compound  space group  case  method  result
NaHZnSiO4  No. 19  (100) plane strained biaxially by +1.5%  PBEsol  first-shell Na bond distance (max.) 2.822 Å; ε_⊥ (normal to the (100) plane) -1.045 %
Na6CS  No. 47  at a pressure of 4.5 GPa  PBEsol  first-shell Na bond distance (max.) 2.964 Å; relative volume variation -14.75 %
NaTlSb2Se4  No. 12  under uniaxial strain of +2% in the [001] direction  PBEsol  first-shell Na bond distance (max.) 3.039 Å; ⟨ε_⊥⟩ -0.673 %
NaTiSSe  Pmm2  +2% biaxial strain in the (001) plane  LDA  first-shell Na bond distance (max.) 2.799 Å; ε_⊥ (normal to the (001) plane) -2.251 %
NaZnF3  No. 62  (001) plane strained biaxially by -1.5%  r2SCAN  first-shell Na bond distance (max.) 2.709 Å; ε_⊥ (normal to the (001) plane) 1.544 %
Na2FeO3  Cmc21  -  PBEsol  first-shell Na bond distance (max.) 2.387 Å
NaYC2O6  No. 5  under uniaxial strain of -0.8% in the [100] direction  PBE  first-shell Na bond distance (max.) 2.606 Å; ⟨ε_⊥⟩ 0.189 %